Calculated properties

[PET-OMAD-S+D3(BJ) (machine-learned potential)] Ga2SeS in R3m, +1% biaxial strain in the (0001) plane: energy relative to the unstrained cell = 1.667 meV/atom, mean in-plane stress, positive in tension = 1.256 GPa
[rev-vdW-DF2] WSTe in P-3m1, +2.4% biaxial strain in the (0001) plane, other dimensions held: energy relative to the unstrained cell = 14.73 meV/atom, mean in-plane stress, positive in tension = 4.644 GPa
[r2SCAN meta-GGA] Ge2N2O in Cmc21, -0.8% biaxial strain in the (001) plane: energy relative to the unstrained cell = 1.129 meV/atom, mean in-plane stress, positive in tension = -1.643 GPa
[r2SCAN meta-GGA] SrAgO2 in C2/m, +2.4% uniaxial strain along [001]: energy relative to the unstrained cell = 2.414 meV/atom, uniaxial stress, positive in tension = 2.090 GPa
[PET-OMAD-S (machine-learned potential)] B1 HfN, +3.6% shear strain between [001] and [110]: energy relative to the unstrained cell = 5.456 meV/atom, shear stress = 4.083 GPa
[r2SCAN meta-GGA] Al6P5As in C222, +2.4% uniaxial strain along [010]: energy relative to the unstrained cell = 3.526 meV/atom, uniaxial stress, positive in tension = 2.320 GPa
[r2SCAN meta-GGA] Zn2GaPN4 in I-4, +3% biaxial strain in the (001) plane, other dimensions held: energy relative to the unstrained cell = 24.28 meV/atom, mean in-plane stress, positive in tension = 11.45 GPa
[DFT-LDA] CdMgSSe in R3m, -0.75% biaxial strain in the (0001) plane: energy relative to the unstrained cell = 0.856 meV/atom, mean in-plane stress, positive in tension = -0.728 GPa
[BEEF-vdW] BaYSe2F in P4/mmm, -3% biaxial strain in the (001) plane: energy relative to the unstrained cell = 23.70 meV/atom, mean in-plane stress, positive in tension = -4.744 GPa
[PET-OMat-S (machine-learned potential)] WMn2Pt in P4/mmm, +0.8% uniaxial strain along [110]: energy relative to the unstrained cell = 0.403 meV/atom, uniaxial stress, positive in tension = 1.051 GPa
[GFN1-xTB (tight binding)] rock-salt InP, -1.5% uniaxial strain along [111]: energy relative to the unstrained cell = 1.061 meV/atom, uniaxial stress, positive in tension = -1.140 GPa
[MEAM (force field)] Pd4Ni in I4/mmm, -2% uniaxial strain along [110]: energy relative to the unstrained cell = 1.627 meV/atom, uniaxial stress, positive in tension = -1.796 GPa
[OFR2] SrPdH6 in R-3m, -2.25% uniaxial strain along [0001]: energy relative to the unstrained cell = 1.010 meV/atom, uniaxial stress, positive in tension = -1.270 GPa
[PET-OMat-S (machine-learned potential)] BaPtZn in P63/mmc, +2% uniaxial strain along [11-20], other dimensions held: energy relative to the unstrained cell = 2.490 meV/atom, uniaxial stress, positive in tension = 1.474 GPa
[PET-OMAD-S (machine-learned potential)] beta-PbO2, -1.2% biaxial strain in the (100) plane: energy relative to the unstrained cell = 1.497 meV/atom, mean in-plane stress, positive in tension = -1.710 GPa
[WC] GeSi2 in P3m1, +2.4% uniaxial strain along [0001], other dimensions held: energy relative to the unstrained cell = 6.517 meV/atom, uniaxial stress, positive in tension = 4.110 GPa
[r2SCAN meta-GGA] B2PAs in P-4m2, -3.6% uniaxial strain along [100]: energy relative to the unstrained cell = 20.11 meV/atom, uniaxial stress, positive in tension = -14.47 GPa
[modified Tersoff (force field)] hexagonal diamond Si in P63/mmc, +1.5% biaxial strain in the (10-10) plane: energy relative to the unstrained cell = 6.014 meV/atom, mean in-plane stress, positive in tension = 3.117 GPa
[r2SCAN meta-GGA] YCuSnSe2S in Cc, +1.2% biaxial strain in the (100) plane: energy relative to the unstrained cell = 1.932 meV/atom, mean in-plane stress, positive in tension = 1.052 GPa
[GGA-PBEsol] L12 TiPd3, -1.5% uniaxial strain along [111]: energy relative to the unstrained cell = 3.330 meV/atom, uniaxial stress, positive in tension = -4.972 GPa
[GGA-PBEsol] Zn3S2Te in P3m1, -1% biaxial strain in the (0001) plane: energy relative to the unstrained cell = 2.371 meV/atom, mean in-plane stress, positive in tension = -1.356 GPa
[GGA-PBEsol] Mg6SeTe5 in R3, +1% biaxial strain in the (10-10) plane: energy relative to the unstrained cell = 1.050 meV/atom, mean in-plane stress, positive in tension = 0.532 GPa
[PET-OMat-S (machine-learned potential)] Cd4HgS3Te2 in R3m, +4.5% shear strain between [11-20] and [1-100]: energy relative to the unstrained cell = 3.213 meV/atom, shear stress = 0.754 GPa
[r2SCAN meta-GGA] RbBrF2 in R-3m, -2.25% biaxial strain in the (0001) plane, other dimensions held: energy relative to the unstrained cell = 3.373 meV/atom, mean in-plane stress, positive in tension = -0.946 GPa
[GGA-PBEsol] ScGaN2 in P3m1, -3% uniaxial strain along [1-100]: energy relative to the unstrained cell = 6.518 meV/atom, uniaxial stress, positive in tension = -5.207 GPa
[PET-OMAD-S (machine-learned potential)] NiAs-type SnCu in P63/mmc, +3% shear strain between [0001] and [11-20]: energy relative to the unstrained cell = 2.390 meV/atom, shear stress = 1.394 GPa
[GGA-PBEsol] Rb4HClBr2 in P2/m, -2% uniaxial strain along [001]: energy relative to the unstrained cell = 0.683 meV/atom, uniaxial stress, positive in tension = -0.301 GPa
[SevenNet-0+D3(BJ) (machine-learned potential)] LaYTa2O8 in P2, -2.4% biaxial strain in the (001) plane: energy relative to the unstrained cell = 10.38 meV/atom, mean in-plane stress, positive in tension = -5.431 GPa
[GGA-PBEsol] CuAu-ordered GaAlN2, +1.12% shear strain between [100] and [001]: energy relative to the unstrained cell = 0.698 meV/atom, shear stress = 1.827 GPa
[r2SCAN meta-GGA] LT-ZrMo2O8, +1% uniaxial strain along [001]: energy relative to the unstrained cell = 0.482 meV/atom, uniaxial stress, positive in tension = 0.851 GPa
[r2SCAN meta-GGA] alpha-cristobalite GeO2 in P41212, +1% biaxial strain in the (110) plane: energy relative to the unstrained cell = 0.407 meV/atom, mean in-plane stress, positive in tension = 0.438 GPa
[AM05] TiPtSi in F-43m, +1% biaxial strain in the (001) plane: energy relative to the unstrained cell = 2.096 meV/atom, mean in-plane stress, positive in tension = 2.174 GPa